Computed values

| Compound | Case | Theory | Remark | Result |
|---|---|---|---|---|
| Hf0.5Zr0.5O2:Eu (Pca2₁, 18.8% cation-site substitution, 4.69% of O sites vacant for charge balance) | zero pressure, one Hf13Zr13Eu6O61 SQS | DFT-HSE06 | not checked against measurements; the polar phase is strongly distorted; a more distorted form of the stress-free polar phase is lower | lattice constant a 5.272 Å; lattice constant b 5.152 Å; lattice constant c 5.166 Å |
| rock-salt GaN doped with 4.17 at.% Yb (cation basis) | zero pressure, one Ga46Yb2N48 SQS | DFT-PBEsol | not checked against measurements | lattice constant a 4.250 Å |
| wurtzite-type AlN with scandium on 16.7% of the cation sites, segregated to every second (0001) plane | no external stress, supercell composition Al40Sc8N48 | DFT-HSE06 | - | lattice constant a 3.179 Å; lattice constant c 5.011 Å |
| La-doped ferroelectric orthorhombic ZrO2 (Pca2_1, 12.5% of cation sites) with charge-compensating vacancies on 3.12% of the O sites and the dopants successively filling adjacent cation planes perpendicular to the a axis | no external stress, supercell composition Zr28La4O62 | DFT-r2SCAN | not checked against measurements; a more distorted form of the stress-free polar phase is lower | lattice constant a 5.324 Å; lattice constant b 5.162 Å; lattice constant c 5.161 Å |
| hexagonal wurtzite Al0.75Sc0.25N with 4.17% anion-site P doping | zero pressure, one Al36Sc12P2N46 SQS | r2SCAN+rVV10 | not checked against measurements | lattice constant a 3.252 Å; lattice constant c 5.033 Å |
| rock-salt Al0.75Sc0.25N doped with 8.33 at.% Ga (cation basis) | zero pressure, one Al32Sc12Ga4N48 SQS | r2SCAN+rVV10 | - | lattice constant a 4.184 Å |
| rock-salt Al0.75Sc0.25N doped with 2.08 at.% Y (cation basis) | zero pressure, one Al35Sc12YN48 SQS | DFT (LDA) | not checked against measurements | lattice constant a 4.159 Å |
| polar orthorhombic (Pca21) Hf0.5Zr0.5O2 with Ge on 6.25% of the cation sites and uncompensated vacancies on 3.12% of the O sites | stress-free, one quasi-random Hf15Zr15Ge2O62 cell | DFT-PBEsol | not checked against measurements | lattice constant a 5.256 Å; lattice constant b 5.022 Å; lattice constant c 5.087 Å |